First-principles data

Al4FeCr3 (space group P4/mmm) / PBEsol+DMFT (remark: not the ground state) / largest lasting moment of a d shell in the paramagnet: 2.781 μB / largest instantaneous moment of a d shell: 3.177 μB
Al8Fe4La (space group I4/mmm), -1.5% biaxial strain in the (001) plane / SevenNet-l3i5 (machine-learned potential) / volume: 14.9 Å³/atom
CuAg4Co3 (space group P2/m) / rSCAN / density of states within about 0.2 eV of the Fermi level: 0.529 states/eV per atom / spin polarisation near the Fermi level: -45.95 % / largest spin moment on one atom: 2.050 μB
V2W2Mo3 (space group C2/m), -2.25% biaxial strain in the (001) plane / r2SCAN / volume: 14.7 Å³/atom
ZnRh2Fe (space group P4/mmm) / PET-OMat-S (machine-learned potential) / elastic constant C44: 94.66 GPa / Poisson's ratio (Hill average): 0.309 / longitudinal speed of sound in a polycrystal: 5.323 km/s / transverse speed of sound in a polycrystal: 2.801 km/s / elastic Debye temperature: 389.8 K
Pb2STe (space group Fddd), I-4m2 order / RPA@r2SCAN / energy relative to the I41/amd order: -0.007 meV/atom
SnZn2La5 (space group I4/mcm) / PBEsol / density of states within about 0.4 eV of the Fermi level: 1.269 states/eV per atom / shear modulus (Hill average): 17.16 GPa / Young's modulus (Hill average): 45.66 GPa / elastic constant C11: 73.22 GPa / elastic constant C12: 29.87 GPa / elastic constant C13: 33.05 GPa
Mg2SrP2 (space group I4/mmm) / HSE06 / theoretical band gap: 1.24 eV
Sr5S4Se (space group C2/m) / r2SCAN / volume: 28.3 Å³/atom
Cu4Si2TeSe5 (space group Cm) / PET-MAD-S 1.6 (machine-learned potential) / shear modulus (Hill average): 28.22 GPa / Young's modulus (Hill average): 74.05 GPa / Poisson's ratio (Hill average): 0.312 / longitudinal speed of sound in a polycrystal: 4.400 km/s / transverse speed of sound in a polycrystal: 2.299 km/s / elastic Debye temperature: 275.0 K
Lu4AsTe3 (space group Cmmm), on the lattice of Sc4AsTe3 / HSE06 / density of states within about 0.2 eV of the Fermi level: 0.303 states/eV per atom
CaNaClBr2 (space group Cmcm) / PET-MAD-S 1.6 (machine-learned potential) / bulk modulus: 22 GPa